Crystal	Symmetry	Method	Density [g/cm³]	Energy above competing phases [meV/atom]	Cohesive energy [eV/atom]	States at Fermi level [per eV per atom]
nickel beryllium phosphide (Ni$_2$Be$_2$P)	I4mm, No. 107	r2SCAN	5.73	173	4.34	0.36